Simulation summary

According to r2SCAN on r2SCAN+rVV10 geometries, an M-phase (P21/c) Hf$_{0.5}$Zr$_{0.5}$O$_2$ (001) film with 6 layers of metal ions and vacuum on both sides (Hf and Zr ordered on alternate planes, bare slab biaxially strained by +1.5%) (remark: not checked against measurements) has an E$_{surf}$ (mean of both faces, relative to the equally strained crystal) of 1.71 J/m2, a total energy referenced to the zero-strain bulk monoclinic phase (space group P21/c) of 503.1 meV per cation, an energy of the corresponding bulk at the same strain with respect to unstrained monoclinic (P21/c) bulk of 16.2 meV per cation and a size of the vacuum-level shift from one face to the other of 0.08 eV.
According to PBEsol on r2SCAN+rVV10 geometries, a slab model of the tetragonal HfO$_2$ (100) surface (P42/nmc, free-standing, 8 cation layers) (orientation given for a 3.6 × 3.6 × 5.2 Å bulk cell, excess oxygen bound as peroxide, 1 O per 37 Å² cell on each surface) (remark: not checked against measurements; it may have no barrier to the lower form; only metastable) has an E$_{surf}$ (mean of both faces, relative to the crystal and free O2 at 0 K) of 1.55 J/m2, a total energy referenced to the bulk monoclinic (P21/c) crystal and isolated O$_2$ molecules at T = 0 K of 579.2 meV per cation and a size of the vacuum-level shift from one face to the other of 0.00 eV.